Hf2SiGe3N8 (C2/m) by r2SCAN+D3(BJ)-ATM => energy of formation -0.67 eV per atom
Nb2LiKO6 (R3m) by r2SCAN+D3(BJ)-ATM => energy of formation -2.75 eV per atom
Sn2SSeTe2 (Pm) by rVV10 (remark: doubtful: it relaxed to a cell whose proportions differ from the given one's by over 8%) => energy of formation -0.19 eV per atom
RhCaSiN (P4/nmm) by TPSS => energy of formation -1.06 eV per atom
Cu4ScY3 (P4/mmm) by HSE06 => energy of formation -0.25 eV per atom
Rb2TeS2 (Cmc21) by HSE06 => energy of formation -0.89 eV per atom
NaCa2InBr6 (R3) by PBEsol => energy of formation -1.77 eV per atom
MnCu2SiS3Te (Cm) by LDA (remark: not the ground state) => energy of formation -0.45 eV per atom
TaLaCa2Se6 (R-3) by r²SCAN => energy of formation -1.67 eV per atom
GaInSc2S6 (Pm) by optB88-vdW => energy of formation -1.46 eV per atom
Hf4CN (Cmmm) by r2SCAN+D3(BJ)-ATM => energy of formation -1.07 eV per atom
AlPOS3 (P1) by PBEsol => energy of formation -1.05 eV per atom